First-principles data

crystal, space group, system, functional, remark, result
S2Zr, C2/m, "neutral S_Zr defect (site 2 of 2), in the sulfur-rich limit, using a cell of 36 atoms", LDA, doubtful: it includes the strain energy of another functional's geometry, defect formation energy 1.24 eV
BaBiHMg, P3m1, "(11-20) facet, 4.8-Å-thick slab", r2SCAN, -, electron affinity (EA) 2.49 eV
AlMg4NbO8, F-43m, "neutral Va_Mg defect, 56 atoms per supercell", r2SCAN, -, net spin magnetisation per cell 2 μB; maximum site-projected spin moment 0.483 μB
ordered Mg1.5Zn0.5IrSi, P3m1, "Mn_Mg defect (next to 4 Ir, 4 Mg and 3 Si), substitution level 1/12", r2SCAN, -, substitutional energy 0.36 eV
Ga2Ru8Ta5Zr, P2/m, -, r2SCAN, -, mean nearest-neighbour (NN) distance of zirconium for a coordination number of 8 2.743 angstrom; mean nearest-neighbour (NN) distance of tantalum for a coordination number of 8 2.710 angstrom
Au2In3PtY3, P-62m, -, MACE-MPA-0 (machine-learned potential), -, "elastic modulus C44 54.22 GPa; νH 0.328; speed of sound (longitudinal, polycrystalline) 3.800 km s⁻¹; shear sound speed (polycrystalline) 1.921 km s⁻¹; θD from the mean sound velocity 225.2 K"
Al5NiY, P4/mmm, "Hf_Y defect, 25% Hf doping", LDA, -, mean density of states in a window of roughly ±0.4 eV centred on EF 0.321 states/eV per atom
CaCdF6Rb2, Fm-3m, "Al_Cd defect, substitution level 1/4", r2SCAN, doubtful, substitutional energy -1.56 eV